Simulation summary

With DD-PBE0 on HSE06 geometries, we obtain for Cu on Si's site in diamond cubic Si [Fd-3m] (charge +1, spin 1, about C3v symmetry, nucleus: Si with 3 Si at 2.34 to 2.38 Å and 1 Cu at 2.35 Å, 2.35 Å from the atom with the most spin, mean of 3 alike) (remark: the ground state is unsure; the isotropic part lacks core polarization) an isotropic HFCC of ²⁹Si of -41.9 MHz and an anisotropic HF interaction constant b for ²⁹Si (defined by A∥ = a + 2b) of -13.7 MHz. With r²SCAN+rVV10, we obtain for the reaction Li* + F* + Hhfac(g) → Li(hfac)* + HF(g) at a top Li atom (originally bonded to 5 F) on (100) surface of LiF (1.18 nm^2 surface supercell) (remark: not checked against measurements) a ΔE_rxn for the ligand-uptake step of 0.64 eV.